First-principles data

Crystal, Symmetry, Case, Method, Remark, Result
Sn_3 on clean C54 TiSi2(001), -, "lowest form found, unreacted with the surface", GGA-PBEsol, "the same calculation in r2SCAN+rVV10 missed its lab check; rests on an intact structure that is metastable against reacting with the surface; the program warned about an electronic state; the thin slab distorts; the surface is metastable, as it has a lower form", binding energy per atom against free atoms (positive if bound) 4.11 eV
bcc Ta Σ5 (310)[001] symmetrical tilt grain boundary with Cu impurity, -, "substituting for Ta 1.0 Å from the boundary plane, one solute atom per 1.04 nm²", r²SCAN, this method missed its lab check, segregation energy from a substitutional site in bulk Ta (negative if bound) -0.43 eV
zinc-blende GaAs, F-43m, "Te on As's site next to a vacancy of Ga, net spin 1 μB at charge -1 and 0 μB at charge -2", r²SCAN, "depends on the cell's size; such barriers missed their lab check, and real ones can be far lower", classical capture barrier from the configuration-coordinate curves (electron capture at charge -1) 0.36 eV; Marcus capture barrier (electron capture at charge -1) 0.69 eV; Marcus capture barrier (hole capture at charge -2) 0.21 eV
perovskite BaTiO3 with 1 substitutional Y_Ti and 1 interstitial H in 8 formula units, -, "lowest arrangement found, stress-free, space group P1, pseudocubic axes a ≤ b ≤ c, single domain at 0 K and fixed strain", DFT-LDA, "the same calculation in r2SCAN+rVV10 missed its lab check; the cell is polar, so this may be a frozen ferroelectric's response", mean static permittivity 48.5; static permittivity along a 77.3; static permittivity along b 41.5; static permittivity along c 26.7
GaAl3P4, P-43m, "substitutional magnesium impurity at the gallium site, an ordered alloy, with the pure elements as reservoirs", r2SCAN with HSE06 band edges, not checked against measurements, formation energy with Fermi level in mid gap 0.25 eV; most stable charge with Fermi level in mid gap -1 e
bare h-La2O3(0001), -, "C atom (in C4F3; bonded to C and F, and to O of the surface; C-C 1.34 Å, C-F 1.36 Å, C-surface O 1.26 Å) of reacted hexafluorobutadiene (split into 3 × F (on La) and C4F3 (on La and O)), coverage 0.83 per nm²", HSE06 ΔSCF on r2SCAN+rVV10 geometries, "not checked against measurements; other products may be lower; a little less sure, as it converged slowly", core-level C 1s binding-energy shift (relative to C bonded to 2 F and C in gaseous C4F6) -2.18 eV
"CH3CHCHN(CH3)CH3* on NiSi(010) (Ni/Si termination, cell with b < a < c)", -, -, r2SCAN+rVV10//rev-vdW-DF2, the same calculation in rev-vdW-DF2 missed its lab check on binding energies, harmonic free energy of adsorption at 10 Pa (200 °C) -0.84 eV; harmonic free energy of adsorption at 10 Pa (300 °C) -0.52 eV; harmonic free energy of adsorption at 10 Pa (400 °C) -0.20 eV
Ti in place of Al at the Σ = 7 (321) symmetric tilt grain boundary (tilt axis [-111]) in CsCl-type RuAl, -, "substituting for Al 2.9 Å from the boundary plane, one solute atom per 1.00 nm²", r²SCAN, not checked against measurements, segregation energy from a substitutional site in bulk RuAl (negative if bound) 0.03 eV